Computed values

Task: estimate the DFT (r2SCAN) result for Cl/IrAl(110), CsCl-type substrate, Cl coverage of 4.0 atoms/nm² after random deposition and anneal (2 structures sampled and averaged, surface repeat unit of 101 Å²) (remark: not checked against measurements; a wider cell would probably scatter more).
Answer: k∥-conserving fraction of electron reflection 0.82 and fraction of electrons undergoing interband reflection 0.11

Q: What does DFT (r2SCAN) give for annealed fcc Ir(111) surface with 3.9 randomly deposited Cl atoms per nm² (2 structures sampled and averaged, surface repeat unit of 102 Å²) (remark: not checked against measurements)?
A: The k∥-conserving fraction of electron reflection is 0.44 and the fraction of electrons undergoing interband reflection is 0.49.

Task: estimate the DFT (r2SCAN) result for bcc Mo(100) with 8.2 N atoms per nm², deposited at random and annealed (mean of 2 samples, 159 Å² surface cell) (remark: not checked against measurements; the bare face reconstructs in this cell).
Answer: k∥-conserving fraction of electron reflection 0.53 and fraction of electrons undergoing interband reflection 0.35

Task: estimate the DFT (r2SCAN) result for hcp Ru(11-20) with 3.8 × 10¹⁴ Cl atoms/cm², randomly deposited and annealed (2 structures sampled and averaged, surface repeat unit of 80 Å²) (remark: not checked against measurements; the samples are probably one ordered structure).
Answer: k∥-conserving fraction of electron reflection 0.67 and fraction of electrons undergoing interband reflection 0.49

Q: What does DFT (r2SCAN) give for bcc Mo(110) under a thin melt-quenched SiO2 layer (layer of 40 atoms per nm², mean of 2 samples, 112 Å² surface cell) (remark: not checked against measurements; a learned potential made the layer)?
A: The k∥-conserving fraction of electron reflection is 0.34 and the fraction of electrons undergoing interband reflection is 0.42.

Q: What does DFT (r2SCAN) give for Si-terminated (111) face of cubic fluorite-type CoSi<sub>2</sub> with an isolated Al adatom in each surface cell (terminated with the top layer 0.77 Å above the next ((Co)) layer, surface cell area 147 Å²) (remark: not checked against measurements)?
A: The k∥-conserving fraction of electron reflection is 0.85 and the fraction of electrons undergoing interband reflection is 0.50.

Task: estimate the DFT (r2SCAN) result for (110) face of CsCl-type OsAl with an isolated C adatom in each surface cell (102 Å² surface supercell) (remark: not checked against measurements; the bare face reconstructs in this cell).
Answer: k∥-conserving fraction of electron reflection 0.69 and fraction of electrons undergoing interband reflection 0.40

Task: estimate the DFT (r2SCAN) result for annealed fcc Cu(110) surface with 7.4 randomly deposited N atoms per nm² (2 structures sampled and averaged, surface repeat unit of 108 Å²) (remark: not checked against measurements).
Answer: k∥-conserving fraction of electron reflection 0.23 and fraction of electrons undergoing interband reflection 0.00

Q: What does DFT (r2SCAN) give for D022 Al3Ti(112) with one adsorbed H atom per cell (110 Å² surface supercell) (remark: not checked against measurements)?
A: The k∥-conserving fraction of electron reflection is 0.76 and the fraction of electrons undergoing interband reflection is 0.31.

Task: estimate the DFT (r2SCAN) result for D019 Al3Y(0001) with 16.0 O atoms per nm², deposited at random and annealed (2 structures sampled and averaged, surface repeat unit of 137 Å²) (remark: not checked against measurements).
Answer: k∥-conserving fraction of electron reflection 0.47 and fraction of electrons undergoing interband reflection 0.40

Task: estimate the DFT (r2SCAN) result for O-adsorbed NiAl(100) (CsCl prototype, Al-terminated, one adsorbate atom per supercell) (131 Å² surface supercell) (remark: not checked against measurements).
Answer: k∥-conserving fraction of electron reflection 0.80 and fraction of electrons undergoing interband reflection 0.03

Q: What does DFT (r2SCAN) give for C54 TiSi2(001) with one adsorbed Al atom per cell (157 Å² surface cell, with a the shortest axis and c the longest) (remark: not checked against measurements; the bare face reconstructs in this cell)?
A: The k∥-conserving fraction of electron reflection is 0.58 and the fraction of electrons undergoing interband reflection is 0.36.

Q: What does DFT (r2SCAN) give for SiC-capped fcc Rh(111) with a thin, melt-quenched cap (surface cell of 100 Å², layer of 44 atoms/nm², ensemble average over 2 samples) (remark: not checked against measurements; a learned potential made the layer)?
A: The k∥-conserving fraction of electron reflection is 0.40 and the fraction of electrons undergoing interband reflection is 0.48.